First-principles data

1. ScGaSi2O7 [C2]: SevenNet-l3i5 (machine-learned potential) (remark: doubtful: the cell and its end members may not have kept one structure) E_mix (ref. Sc2Si2O7 and Ga2Si2O7, both C2/m) 8.690 meV per atom